Simulation summary

According to r2SCAN+rVV10, polar orthorhombic (Pca21) Hf0.5Zr0.5O2 with Ce on 6.25% of the cation sites (clamped to the polar phase's (111) plane at -2% biaxial strain, in its own lowest orientation, one quasi-random Hf15Zr15Ce2O64 cell) has a Q_Bader(Ce), mean of 2.41 e, a Q_Bader(Hf), mean of 2.73 e, a Q_Bader(Zr), mean of 2.69 e and a Q_Bader(O), mean of -1.34 e. At the r2SCAN+rVV10 level, polar orthorhombic ZrO₂ with Ce substituting for 6.25% of the cations ((001) film, εxx = εyy = -1%, single SQS cell (Zr₃₀Ce₂O₆₄)) shows a Q_Bader(Ce), mean of 2.41 e, a Q_Bader(Zr), mean of 2.69 e and a Q_Bader(O), mean of -1.34 e. According to r2SCAN+rVV10, HfO₂ in the orthorhombic Pbcn structure with 6.25% Ce substitution on the cation sublattice (zero stress, one Hf₃₀Ce₂O₆₄ special quasirandom structure (SQS)) has a Q_Bader(Ce), mean of 2.44 e, a Q_Bader(Hf), mean of 2.74 e and a Q_Bader(O), mean of -1.36 e. According to r2SCAN+rVV10, ZrO₂ in the antipolar Pbca structure with a cation-site Ce doping level of 18.8% (zero stress, one Zr₂₆Ce₆O₆₄ special quasirandom structure (SQS)) has a Q_Bader(Ce), mean of 2.41 e, a Q_Bader(Zr), mean of 2.69 e and a Q_Bader(O), mean of -1.32 e. At the r2SCAN+rVV10 level, monoclinic (P21/c) Hf0.25Zr0.75O2 with Ce on 3.12% of the cation sites (stress-free, one quasi-random Zr24Hf7CeO64 cell) shows a Q_Bader(Ce), mean of 2.41 e, a Q_Bader(Zr), mean of 2.68 e, a Q_Bader(Hf), mean of 2.72 e and a Q_Bader(O), mean of -1.34 e. At the r2SCAN+rVV10 level, ZrO₂ in the antipolar Pbca structure with a cation-site Ce doping level of 9.38% (zero stress, one Zr₂₉Ce₃O₆₄ special quasirandom structure (SQS)) shows a Q_Bader(Ce), mean of 2.41 e, a Q_Bader(Zr), mean of 2.69 e and a Q_Bader(O), mean of -1.33 e. At the r2SCAN+rVV10 level, Hf₀.₅Zr₀.₅O₂:Ce (12.5 cat%) in the monoclinic P21/c phase (epitaxial constraint: polar phase (001), biaxial strain 0%, orientation of lowest energy for this phase, 1 SQS, Hf₁₄Zr₁₄Ce₄O₆₄) shows a Q_Bader(Ce), mean of 2.41 e, a Q_Bader(Hf), mean of 2.72 e, a Q_Bader(Zr), mean of 2.68 e and a Q_Bader(O), mean of -1.33 e. At the r2SCAN+rVV10 level, antipolar orthorhombic (Pbca) HfO2 with Ce on 12.5% of the cation sites, with the dopants filling adjacent cation planes in turn, normal to the polar phase's a axis (variable-cell relaxation to zero stress, Hf₂₈Ce₄O₆₄ supercell) shows a Q_Bader(Ce), mean of 2.41 e, a Q_Bader(Hf), mean of 2.73 e and a Q_Bader(O), mean of -1.34 e. According to r2SCAN+rVV10, polar orthorhombic (Pca21) ZrO2 with Ce on 12.5% of the cation sites ((001) film at 0% biaxial strain, one quasi-random Zr28Ce4O64 cell) has a Q_Bader(Ce), mean of 2.41 e, a Q_Bader(Zr), mean of 2.69 e and a Q_Bader(O), mean of -1.33 e.